DFT results

| Crystal | Space group | Case | Method | Remark | Result |
|---|---|---|---|---|---|
| WMoO6 | P4/n | +1.5% biaxial strain in the (001) plane | GGA-PBE | - | energy difference ΔE with respect to the unstrained lattice 1.600 meV/atom; mean in-plane normal stress in the tension-positive convention 2.072 GPa |
| orthorhombic-I hafnium dioxide | - | +0.8% biaxial strain in the (001) plane | GGA-PBEsol | - | energy difference ΔE with respect to the unstrained lattice 1.893 meV/atom; mean in-plane normal stress in the tension-positive convention 3.596 GPa |
| Y3C2Br | P-3m1, no. 164 | +0.75% biaxial strain in the (0001) plane | PET-OMat-S (machine-learned potential) | - | energy difference ΔE with respect to the unstrained lattice 1.337 meV/atom; mean in-plane normal stress in the tension-positive convention 1.439 GPa |
| ordered Sn0.5Si1.5Ge3Pb | P31m, no. 157 | -2.4% biaxial strain in the (0001) plane, other dimensions held | PET-OMat-S (machine-learned potential) | - | energy difference ΔE with respect to the unstrained lattice 11.50 meV/atom; mean in-plane normal stress in the tension-positive convention -3.015 GPa |
| Fe4Co | Fmmm, no. 69 | +2% biaxial strain in the (001) plane, other dimensions held | SevenNet-0 (machine-learned potential) | doubtful: it relaxed to a cell whose proportions differ from the given one's by over 8% | energy difference ΔE with respect to the unstrained lattice 5.339 meV/atom; mean in-plane normal stress in the tension-positive convention 2.608 GPa |
| ordered Sn0.2Si0.3Ge0.5 | Imm2, no. 44 | -1.5% uniaxial strain along [010] | GGA-PBEsol | - | energy difference ΔE with respect to the unstrained lattice 2.109 meV/atom; uniaxial stress (+ tensile, − compressive) -1.837 GPa |
| Rb2PtS2 | Immm, no. 71 | +3% biaxial strain in the (001) plane, other dimensions held | PET-OMAD-S (machine-learned potential) | - | energy difference ΔE with respect to the unstrained lattice 14.78 meV/atom; mean in-plane normal stress in the tension-positive convention 2.869 GPa |
| HfTa2Nb3C6 | Cm | -3% biaxial strain in the (100) plane | PET-MAD-S 1.6 (machine-learned potential) | - | energy difference ΔE with respect to the unstrained lattice 27.20 meV/atom; mean in-plane normal stress in the tension-positive convention -13.40 GPa |
| Bi3SbS2Te4 | Cm, no. 8 | +3.38% shear strain between [100] and [010] | PET-OMat-S (machine-learned potential) | doubtful: it relaxed to a cell whose proportions differ from the given one's by over 8% | energy difference ΔE with respect to the unstrained lattice -0.025 meV/atom; shear stress τ -0.019 GPa |
| Li4YTaO6 | C2, no. 5 | +0.8% uniaxial strain along [100] | SevenNet-0 (machine-learned potential) | - | energy difference ΔE with respect to the unstrained lattice 0.160 meV/atom; uniaxial stress (+ tensile, − compressive) 0.593 GPa |
| MoNi2Sn | Fm-3m, no. 225 | +1% biaxial strain in the (001) plane | MACE-MPA-0 (machine-learned potential) | - | energy difference ΔE with respect to the unstrained lattice -0.619 meV/atom; mean in-plane normal stress in the tension-positive convention -0.527 GPa |
| InN (indium(III) nitride) | - | -0.75% biaxial strain in the (0001) plane | GFN1-xTB (tight binding) | - | energy difference ΔE with respect to the unstrained lattice 0.810 meV/atom; mean in-plane normal stress in the tension-positive convention -1.002 GPa |
| cubic lanthanum titanium trioxide | Pm-3m, no. 221 | +2.4% biaxial strain in the (001) plane, other dimensions held | PET-MAD-S 1.6 (machine-learned potential) | - | energy difference ΔE with respect to the unstrained lattice 16.63 meV/atom; mean in-plane normal stress in the tension-positive convention 8.722 GPa |
| Cu2H2OS | Pm, no. 6 | -1.6% biaxial strain in the (001) plane | optB88-vdW | doubtful: it relaxed to a cell whose proportions differ from the given one's by over 8% | energy difference ΔE with respect to the unstrained lattice 0.937 meV/atom; mean in-plane normal stress in the tension-positive convention -0.646 GPa |
| BaSrTi2O6 | Amm2 | +1.2% shear strain between [010] and [001] | GGA-PBE | - | energy difference ΔE with respect to the unstrained lattice 0.069 meV/atom; shear stress τ 0.168 GPa |
| BiAlO3 | R3m, no. 160 | -1.2% biaxial strain in the (0001) plane | MACE-MPA-0 (machine-learned potential) | - | energy difference ΔE with respect to the unstrained lattice 3.800 meV/atom; mean in-plane normal stress in the tension-positive convention -4.437 GPa |
| PbGeO3 | Pm-3m | +2% uniaxial strain along [001] | SCAN | - | energy difference ΔE with respect to the unstrained lattice 3.069 meV/atom; uniaxial stress (+ tensile, − compressive) 4.419 GPa |
| ordered W0.875Mo0.125 | C2/m, no. 12 | +0.5% biaxial strain in the (001) plane | GFN1-xTB (tight binding) | - | energy difference ΔE with respect to the unstrained lattice 1.247 meV/atom; mean in-plane normal stress in the tension-positive convention 2.194 GPa |
| Cs6CuAgO2 | P-6m2, no. 187 | -1.5% biaxial strain in the (0001) plane | GGA-PBEsol | - | energy difference ΔE with respect to the unstrained lattice 1.410 meV/atom; mean in-plane normal stress in the tension-positive convention -0.340 GPa |
| ordered Hf0.25Zr0.75O2 | P-4m2, no. 115 | -2.4% biaxial strain in the (001) plane, other dimensions held | GGA-PBE | - | energy difference ΔE with respect to the unstrained lattice 24.64 meV/atom; mean in-plane normal stress in the tension-positive convention -15.23 GPa |
| Bi2Sb2Se3Te3 | R3m | +2% uniaxial strain along [11-20], other dimensions held | PBE+D3(BJ) | - | energy difference ΔE with respect to the unstrained lattice 2.992 meV/atom; uniaxial stress (+ tensile, − compressive) 1.598 GPa |
| CdZn2S3 | P3m1, no. 156 | -3.6% uniaxial strain along [1-100] | Stillinger-Weber (force field) | - | energy difference ΔE with respect to the unstrained lattice 8.077 meV/atom; uniaxial stress (+ tensile, − compressive) -3.108 GPa |
| CoNi2Cu | R3m, no. 160 | +1.2% uniaxial strain along [11-20] | PET-OMat-S (machine-learned potential) | - | energy difference ΔE with respect to the unstrained lattice 1.012 meV/atom; uniaxial stress (+ tensile, − compressive) 2.465 GPa |
| Sc4In3N7 | R-3m, no. 166 | +1% biaxial strain in the (0001) plane | PET-OMAD-S (machine-learned potential) | - | energy difference ΔE with respect to the unstrained lattice 3.050 meV/atom; mean in-plane normal stress in the tension-positive convention 4.078 GPa |
| ordered Li3OCl0.5Br0.5 | P4/mmm, no. 123 | +2% biaxial strain in the (001) plane | r2SCAN meta-GGA | - | energy difference ΔE with respect to the unstrained lattice 3.059 meV/atom; mean in-plane normal stress in the tension-positive convention 1.994 GPa |
| Fe2PdMn | P3m1, no. 156 | +2% biaxial strain in the (0001) plane, other dimensions held | SevenNet-l3i5 (machine-learned potential) | not the ground state | energy difference ΔE with respect to the unstrained lattice 8.533 meV/atom; mean in-plane normal stress in the tension-positive convention -0.015 GPa |
| W2MoSi6 | Fmmm | -0.8% uniaxial strain along [010] | PET-OMAD-S (machine-learned potential) | - | energy difference ΔE with respect to the unstrained lattice 1.229 meV/atom; uniaxial stress (+ tensile, − compressive) -3.768 GPa |
| Pb2ZrSnO6 | Pmm2 | +1.2% biaxial strain in the (010) plane | PET-OMAD-S (machine-learned potential) | - | energy difference ΔE with respect to the unstrained lattice 2.965 meV/atom; mean in-plane normal stress in the tension-positive convention 2.762 GPa |
| cubic LaAlO3 | Pm-3m | +1.6% biaxial strain in the (001) plane | r2SCAN+rVV10 | - | energy difference ΔE with respect to the unstrained lattice 6.309 meV/atom; mean in-plane normal stress in the tension-positive convention 6.106 GPa |
| LiLaSb2 | P4/nmm, no. 129 | -1.5% biaxial strain in the (001) plane | PET-MAD-S 1.6 (machine-learned potential) | - | energy difference ΔE with respect to the unstrained lattice 4.022 meV/atom; mean in-plane normal stress in the tension-positive convention -1.621 GPa |
| Ce3ZrO8 | C2/m, no. 12 | +1.5% biaxial strain in the (100) plane | GGA-PBEsol | - | energy difference ΔE with respect to the unstrained lattice 4.369 meV/atom; mean in-plane normal stress in the tension-positive convention 3.645 GPa |
| ordered InP0.75As0.25 | Cm, no. 8 | -1% biaxial strain in the (010) plane | GGA-PBEsol | - | energy difference ΔE with respect to the unstrained lattice 2.049 meV/atom; mean in-plane normal stress in the tension-positive convention -1.248 GPa |